Computed values

With DFT-r2SCAN, we obtain for Bi1 Li2 Pd2 [No. 166] a solar absorptance of a flat surface of 35 %, a Q_LSP (−ε′/ε″) at 633 nm of 0.94, a reflectance at 633 nm of 68 % and a luminous transmittance in daylight (10 nm film) of 43 %.
With DFT-r2SCAN, we obtain for O6 Re1 V1 [No. 146] an atomic volume of 12 Å³/atom.
Calculations on O6 Pt1 Rh2 Sr1 [No. 65] with DFT-r2SCAN yield a volumetric mass density of 8.11 g cm⁻³, a decomposition energy ΔE_d (compound minus competing phases) of 25 meV per atom, an atomization energy per atom of 4.89 eV per atom and a Fermi-level density of states of 0.36 per eV per atom.
With linear response in PBEsol, we obtain for pyrite-type RhSe₂ [No. 205] a dimensionless e-ph coupling constant of 1.02.
With DFT-PBEsol, we obtain for H3 Ti2 [No. 115] a net magnetic moment μ of 0.0 Bohr magnetons per atom.
With DFT-r2SCAN, we obtain for Ca2 N3 Nb1 [No. 2] a hole effective mass in the heaviest direction of 1.39 mₑ, a splitting between the top two valence bands at the VBM of 0.01 eV, a closest approach in energy of the next band to the lowest conduction band in the vicinity of the CBM of 0.80 eV and a minimum VB1–VB2 splitting over states near the VBM of 0.00 eV.
With r2SCAN+rVV10, we obtain for CdI2-type GeI₂ a static dielectric constant ε_0 of 42.
Calculations on Be2 F6 K1 Na1 [No. 1] with r2SCAN, of the electrons alone, at long wavelengths yield a birefringence of 0.006 and a refractive index (RI) of 1.319.
Calculations on β-K₂CO₃ with DFT-HSE06 yield a net magnetic moment μ of 0.0 Bohr magnetons per atom.
Calculations on S1 Se3 W2 [No. 187] with optB86b-vdW yield a formation energy per atom of -0.6 eV per atom.
Calculations on F4 Na1 Sc1 [No. 125] with DFT-PBEsol yield a formation energy per atom of -3.5 eV per atom.
Calculations on B2 YCd [Pm-3m] with DFT-r2SCAN yield an electrical resistivity due to phonon scattering at 300 K in the direction of highest conductivity, calculated with r²SCAN of 27.63 μΩ·cm, a ratio of the largest to the smallest principal resistivity calculated with r2SCAN of 1, a Ziman resistivity ρ_e-ph at T = 77 K (r²SCAN) of 5.60 μΩ·cm, a temperature coefficient of resistivity (TCR) due to electron-phonon scattering at 300 K, calculated with r2SCAN of 0.346 % per K, a τ_Drude (300 K, r2SCAN) of 9.2 fs and a r2SCAN plasma frequency of 4.40 eV.
With DFT-r2SCAN, we obtain for Ge1 O4 Th1 [No. 215] a volumetric mass density of 6.58 g cm⁻³, a decomposition energy ΔE_d (compound minus competing phases) of 314 meV per atom and an atomization energy per atom of 6.23 eV per atom. Experimentally, Ge1 O4 Th1 (scheelite (α), I41/a) has a density of 8.05 g/cm³ (X-ray density).
With DFT-r2SCAN, we obtain for Co1 Cu2 O4 Rh1 [No. 164] an atomic volume of 11 Å³/atom.
With r2SCAN, of the electrons alone, at long wavelengths, we obtain for rhombohedral perovskite CsGeI₃ a birefringence of 0.021 and a refractive index (RI) of 2.611.
Calculations on Nb1 O4 Sc1 [No. 141] with DFT-r2SCAN yield an atomic volume of 13 Å³/atom.